First-principles data

## Rb2K2BeAs2 (R-3m, No. 166)
an independent-particle absorption spectrum (r2SCAN, shifted to HSE06's gap) results
ε∞ (IPA): 4.74
difference in optical absorption threshold between polarizations: 0.07 eV
computed absorption onset offset E_onset − Eg: 0.90 eV

## RbSbCl6 (C2/c, No. 15)
r2SCAN+rVV10 results
frequency of the highest optical mode at q = 0 neglecting LO–TO splitting: 354 cm⁻¹
frequency of the most intense Raman mode in the 120–400 cm⁻¹ range: 323 cm⁻¹
scattering efficiency S of the strongest band at Raman shifts from 120 to 400 cm⁻¹: 1215.7 10⁻⁹ per cm and steradian
combined scattering efficiency of all Raman peaks from 120 to 400 cm⁻¹ (longitudinal optical phonons omitted): 1775.4 10⁻⁹ per cm and steradian
peak area of the strongest Raman mode in the 120–400 cm⁻¹ region normalized to the area of the entire spectrum: 65 %